Calculated properties

We ran r2SCAN on cubic SrSnXe2F6 (Fm-3m) and found that its ΔE_f is -2.55 eV atom⁻¹.
We ran r²SCAN+U on tetragonal ZnNiO2 (P4/mmm) and found that its magnetic moment is 0.00 μB per atom.
We ran r²SCAN+U on orthorhombic RbVO2 (P2_12_12_1) and found that its spin polarisation of the current along its most favourable direction is 0.0 %.
We ran r2SCAN on monoclinic Mn3Ga4Si3N10 (C2) and found that its crystal density is 5.10 g/cm³, its signed distance to the hull of all other phases (positive above) is 35 meV per atom and its cohesive energy per atom is 5.00 eV atom⁻¹.
When LiTaIr2 (Fm-3m) is calculated with r2SCAN, the magnetic moment is 0.00 μB per atom.
We ran G0W0@r²SCAN on tetragonal RbTl4Br5 (P4/mmm) (start: r²SCAN) and found that its lowest direct QP gap from one-shot GW starting from r2SCAN is 3.67 eV and its E_g,dir − E_g (G0W0 on r2SCAN) is 0.03 eV.
We ran r2SCAN on hexagonal NaCu4Se4 (P6_3/mmc) and found that its magnetic moment is 0.00 μB per atom.
When tetragonal SrGdMnO4 (I4mm) is calculated with r²SCAN+U+rVV10 (remark: the magnetic order is undecided), the magnetic moment is 0.00 μB per atom.
We ran r2SCAN on hexagonal Be3CoN3 (P6_3/mmc) and found that its ΔE_f is -0.74 eV atom⁻¹.
We ran r²SCAN+rVV10 on Ba2CuTa3O10 (P4/mmm) and found that its crystal density is 6.87 g/cm³, its signed distance to the hull of all other phases (positive above) is 94 meV per atom and its cohesive energy per atom is 6.87 eV atom⁻¹.
When AsHBr2 (P21/c) is calculated with r²SCAN+D4, the crystal density is 3.99 g/cm³ and the signed distance to the hull of all other phases (positive above) is 21 meV per atom.
When monoclinic NaTl2LuF6 (C2/m) is calculated with HSE06, the volume is 17.5 Å³ per atom.
When Fe2NbVO6 (R3) is calculated with r2SCAN, the maximum atomic magnetic moment μ_max is 3.60 μB, the spontaneous magnetization is 0.66 T and the energetic preference for ferromagnetism over the lowest-lying alternative ordering is -120.7 meV per magnetic atom.
When trigonal Mn3Nb6O11 (P-3m1) is calculated with r²SCAN+U, the min(donor d weight at VB edge, acceptor d weight at CB edge) is 2 %.
When orthorhombic CaCrO3 (Pnma) is calculated with r²SCAN+U, the energetic preference for ferromagnetism over the lowest-lying alternative ordering is -12.8 meV per magnetic atom.
We ran r2SCAN on monoclinic RbFe4S5 (C2/m) and found that its volume is 25.4 Å³ per atom.
We ran r²SCAN+rVV10 on orthorhombic K2CuNbS4 (Fddd) and found that its energy to release solid elemental sulfur is 0.99 eV per S atom and its mass of sulfur liberated in step 1 relative to initial sample mass is 7.1 %.
When monoclinic vanadium dioxide (C2/m) is calculated with r²SCAN+U, the ΔE_f is -2.40 eV atom⁻¹. Experiment gives VO2 (distorted TiO2 type, P21/c) a formation enthalpy of -718 kJ/mol.
When trigonal LiEuGaF6 (P312) is calculated with r²SCAN+rVV10 (remark: the magnetic order is undecided), the magnetic moment is 0.78 μB per atom.
We ran r²SCAN+U+rVV10 on monoclinic RbCr2Cl6 (Cm) (remark: the magnetic order is undecided) and found that its maximum atomic magnetic moment μ_max is 3.40 μB, its spontaneous magnetization is 0.00 T and its energetic preference for ferromagnetism over the lowest-lying alternative ordering is -40 meV per magnetic atom.
We ran PBEsol+DMFT at 600 K with a fixed double counting, paramagnetic on spinel LiNi2O4 (double counting: fixed, kelvin: 600) and found that its E_g (DMFT, paramagnetic) is 0.0 eV, its mass renormalisation factor within DMFT is 1.7, its DMFT electronic specific heat coefficient per formula unit is 34.2 mJ/(mol K²), its largest long-lived local moment of the paramagnet along a single axis from dynamical mean-field theory is 0.5 μB and its maximum DMFT instantaneous local moment √⟨m_z²⟩ is 1.27 μB.
When orthorhombic Ba2AuTl (Cmcm) is calculated with r2SCAN, the ΔE_f is -0.54 eV atom⁻¹.
We ran r2SCAN on monoclinic Cs2Hg2I5Br (C2) and found that its ΔE_f is -1.00 eV atom⁻¹.
When KFeO2 (R-3m) is calculated with r2SCAN, the magnetic moment is 0.00 μB per atom.
We ran r²SCAN+U+rVV10 on Cs3CoCl5 (I4/mcm) and found that its crystal density is 3.53 g/cm³ and its signed distance to the hull of all other phases (positive above) is -2 meV per atom.
When cubic Co2NbGa (Fm-3m) is calculated with PBE, the crystal density is 8.80 g/cm³, the signed distance to the hull of all other phases (positive above) is -69 meV per atom, the cohesive energy per atom is 5.24 eV atom⁻¹ and the D(E_F) is 0.24 per eV per atom.
We ran HSEsol on monoclinic NbS2Cl2 (C2/m) and found that its ΔE_f is -1.22 eV atom⁻¹.
When monoclinic AlCrS3 (C2) is calculated with PBE, the maximum atomic magnetic moment μ_max is 2.55 μB, the spontaneous magnetization is 0.00 T and the energetic preference for ferromagnetism over the lowest-lying alternative ordering is -30 meV per magnetic atom.
When tetragonal YNi2Si2 (P4/nmm) is calculated with r2SCAN, the crystal density is 5.95 g/cm³, the signed distance to the hull of all other phases (positive above) is -55 meV per atom, the cohesive energy per atom is 5.42 eV atom⁻¹ and the D(E_F) is 0.50 per eV per atom.
We ran r²SCAN+rVV10 on rhombohedral Li9Rh4Cd2In5 (R3m) and found that its crystal density is 6.47 g/cm³, its signed distance to the hull of all other phases (positive above) is 51 meV per atom, its cohesive energy per atom is 3.02 eV atom⁻¹ and its D(E_F) is 0.33 per eV per atom.
When tetragonal Cu2Mn2OSe2 (I4/mmm) is calculated with r2SCAN, the maximum atomic magnetic moment μ_max is 3.83 μB, the spontaneous magnetization is 0.00 T and the energetic preference for ferromagnetism over the lowest-lying alternative ordering is -200.3 meV per magnetic atom.
We ran r²SCAN+rVV10 on K4Sr3Bi3Se10 (C2/m) and found that its volume is 30.3 Å³ per atom.